Simulation summary

Ru$_2$VO$_4$F$_2$ (#136) was studied in r2SCAN+U, where its total magnetic moment per atom equals 0.11 Bohr magnetons per atom.
Within r2SCAN+rVV10, GaAl2MoTe6 (C2) is found to have a total magnetic moment per atom of 0.00 Bohr magnetons per atom.
the (0 0 1) YCo surface (#141) was studied in DFT-r2SCAN, where its workfunction equals 2.45 eV.
LaAu$_2$InO$_4$ (#147) was studied in DFT-r2SCAN, where its formation energy per atom equals -1.74 eV atom⁻¹.
Within r2SCAN+U, MnSn$_2$O$_6$ (#136) is found to have a modulus of rigidity of 107 GPa and an elastic modulus of 275 GPa.
Sc$_2$MoO$_6$ (#121) (nonmagnetic calculation) was studied in DFT-r2SCAN, where its mean atomic volume equals 12.1 A^3/atom.
Within HSE06+D3, Ti$_{16}$OsCu$_5$Te$_2$ (#1) is found to have a calculated bandgap energy of 0.00 eV.
the (0 1 1) V$_2$GeAs surface (#11) was studied in DFT-r2SCAN, where its workfunction equals 4.49 eV.